First-principles data

Y$_4$GeSe$_3$ (space group I4/mmm) by r²SCAN => mean atomic volume 24.4 A^3/atom